Formula, Symmetry, Method, Result
Li6RhH8 (lithium rhodium hydride), #225, PBEsol, ρ 2.00 g/cm^3; decomposition energy ΔEd (compound minus competing phases) 14 meV per atom; density of states at the Fermi level 0.09 per eV per atom
La2MgSiO6, #148, r2SCAN, ρ 6.40 g/cm^3; decomposition energy ΔEd (compound minus competing phases) 38 meV per atom; atomization energy per atom 6.57 eV atom⁻¹